DFT results

compound; space group; method; result
CuSnTeO6; C2/c; r2SCAN; bulk modulus K 96 GPa
C10H10N4PtS4; P-1; r2SCAN+rVV10; ΔEf 0.02 eV atom⁻¹
Sc4ON; Imma; r2SCAN; "elastic shear modulus 61.0 GPa; Young's modulus (Y) 155 GPa; Poisson's ratio σ 0.27; volumetric mass density 3.71 g/cm3; K 112 GPa; universal anisotropic index 1.3"
ferroelectric RDP (RbH2PO4); -; r2SCAN shifted to the HSE06 gap; "photon energy at which the direct absorption coefficient reaches 1 μm⁻¹ 7.79 eV; calculated excess of the optical onset over the energy gap 0.64 eV; photon energy at which the direct absorption coefficient reaches 10 μm⁻¹ 8.97 eV; α at 589 nm (direct transitions only) 0.00 per μm; theoretical maximum power conversion efficiency of a 0.5 μm thick solar cell from direct absorption 0.0 %"
Ti2WRh9; P4/mmm; r2SCAN; "⟨q_Bader⟩(Ti) 1.56 e; ⟨q_Bader⟩(W) 1.15 e; ⟨q_Bader⟩(Rh) -0.47 e"
SrZnAl3; I-4m2; r2SCAN; mean imaginary part of the interband dielectric function from 800 to 2500 nm 26
ScNiPt4Ga2; P4/mmm; r2SCAN; "first-neighbor distance r(Ni–Pt) 2.67 Å; first-neighbor distance r(Pt–Ga) 2.67 Å; first-neighbor distance r(Sc–Pt) 2.76 Å"
chalcopyrite NaPN2; I-42d; r2SCAN shifted to the HSE06 gap; "photon energy at which the direct absorption coefficient reaches 1 μm⁻¹ 6.35 eV; calculated excess of the optical onset over the energy gap 0.19 eV; photon energy at which the direct absorption coefficient reaches 10 μm⁻¹ 6.82 eV; α at 589 nm (direct transitions only) 0.00 per μm; theoretical maximum power conversion efficiency of a 0.5 μm thick solar cell from direct absorption 0.0 %"
BaCaSn; P4/nmm; r2SCAN; "energy above the ground-state hull 11 meV atom⁻¹; atomisation energy per atom 3.27 eV atom⁻¹; volumetric mass density 4.20 g/cm3; formation energy with SOC -0.816 eV atom⁻¹"
BeIBr; Ima2; r2SCAN+rVV10; "energy above the ground-state hull 17 meV atom⁻¹; atomisation energy per atom 3.15 eV atom⁻¹; volumetric mass density 3.86 g/cm3; formation energy with SOC -0.864 eV atom⁻¹"
La5InAl5; P-6m2; r2SCAN; "hyperbolic spectral bandwidth Δ(ħω) 0.00 eV; mean imaginary part of the interband dielectric function from 800 to 2500 nm 41"
CaAu4Zn2Sn; R-3m; r2SCAN; "intensity reflection coefficient at 450 nm 76 %; intensity reflection coefficient at 550 nm 75 %; intensity reflection coefficient at 633 nm 72 %; intensity reflection coefficient at 650 nm 73 %"